DFT results

formula & symmetry & functional & remark & m$_{e}$* [m0] \\
\hline
rhombohedral HfLi$_{8}$O$_{6}$ & R-3 & DFT (PBEsol) & doubtful & 1.49 \\
orthorhombic Sn$_{2}$HfSiO$_{8}$ & Pmmm & rSCAN & - & 0.31 \\